Computed values

monoclinic ordered InSb0.6As0.4 (space group C2, #5)
functional: PET-OMAD-S (machine-learned potential)
lowest q = 0 optical phonon frequency ν_opt (minus sign if imaginary): 48.26 cm^-1

LaNi3Cu2 (space group P6/mmm), -2.4% biaxial strain in the (0001) plane
functional: r2SCAN meta-GGA
lowest q = 0 optical phonon frequency ν_opt (minus sign if imaginary): 46.56 cm^-1

monoclinic As3PS6 (space group Pm, #6)
functional: PET-OMat-S+D3(BJ) (machine-learned potential)
remark: doubtful: it relaxed to a cell whose proportions differ from the given one's by over 8%
lowest q = 0 optical phonon frequency ν_opt (minus sign if imaginary): 55.12 cm^-1

MnP-type PdSi (space group Pnma, #62), -1% isotropic strain within the (001) plane
functional: PET-OMAD-S (machine-learned potential)
lowest q = 0 optical phonon frequency ν_opt (minus sign if imaginary): 96.53 cm^-1

monoclinic TlGaPBi (space group Cc, #9)
functional: MACE-MPA-0 (machine-learned potential)
lowest q = 0 optical phonon frequency ν_opt (minus sign if imaginary): 30.05 cm^-1

trigonal VWS3Se (space group P3m1, #156), +1.5% equibiaxial strain in (0001), other strain components zero
functional: r2SCAN+D3(BJ)
lowest q = 0 optical phonon frequency ν_opt (minus sign if imaginary): 29.03 cm^-1

trigonal GaBP2 (space group P3m1, #156)
functional: HSE06 hybrid DFT
lowest q = 0 optical phonon frequency ν_opt (minus sign if imaginary): 73.24 cm^-1

Ba2CrNbSO5 (space group I4mm)
functional: SevenNet-0 (machine-learned potential)
remark: not the ground state
lowest q = 0 optical phonon frequency ν_opt (minus sign if imaginary): 70.01 cm^-1

MgSnO3 (space group Cmcm)
functional: MACE-MPA-0 (machine-learned potential)
lowest q = 0 optical phonon frequency ν_opt (minus sign if imaginary): -106.0 cm^-1

ZnTeO4 (space group P2/c), +1.2% biaxial strain in the (010) plane
functional: DFT (PBEsol)
lowest q = 0 optical phonon frequency ν_opt (minus sign if imaginary): 108.5 cm^-1

tetragonal Ni3Ta, -3.6% isotropic strain within the (001) plane
functional: HISS
lowest q = 0 optical phonon frequency ν_opt (minus sign if imaginary): 156.8 cm^-1

trigonal HfInNaF6 (space group P312, #149)
functional: r2SCAN meta-GGA
lowest q = 0 optical phonon frequency ν_opt (minus sign if imaginary): 48.67 cm^-1
average high-frequency dielectric constant: 2.332
zero-frequency electronic refractive index (directional average): 1.527
optical birefringence (extraordinary minus ordinary): 0.017

rhombohedral InCu2Ba (space group R-3m, #166)
functional: PET-OMat-S (machine-learned potential)
lowest q = 0 optical phonon frequency ν_opt (minus sign if imaginary): 46.06 cm^-1

rhombohedral AgCaTeCl (space group R-3m, #166)
functional: r2SCAN+D3(BJ)
lowest q = 0 optical phonon frequency ν_opt (minus sign if imaginary): 37.55 cm^-1

orthorhombic Sn2CaSrO6 (space group Imm2, #44)
functional: DFT (PBEsol)
lowest q = 0 optical phonon frequency ν_opt (minus sign if imaginary): -47.35 cm^-1
average high-frequency dielectric constant: 4.379
zero-frequency electronic refractive index (directional average): 2.093

trigonal Ga2Li2ScCa (space group P-3m1, #164), +4.5% isotropic strain within the (0001) plane
functional: BEEF-vdW
remark: doubtful: the pseudopotential, basis or grid may have caused an error
lowest q = 0 optical phonon frequency ν_opt (minus sign if imaginary): 50.77 cm^-1